The (10-10) surface plane of NaLuO$_{2}$ (R-3m) (9.5 Å film) was studied in hybrid DFT (HSE06), where its EA equals 2.08 eV.

Within DFT (r2SCAN), Cu2CdSiTe4 (Fmm2) is found to have a volume of 28.0 Å³/atom.

Within DFT-PBEsol, AlIn$_{2}$Ga$_{3}$As$_{2}$Sb$_{4}$ (C222) is found to have a formation energy per atom of 0.02 eV atom⁻¹.

A neutral N vacancy (site 3 of 7) in Sc4Al3N7 (Cm) (42-atom cell, from the pure elements) was studied in r²SCAN+D3(BJ)-ATM, where its ΔE$_{f}$ equals 4.14 eV.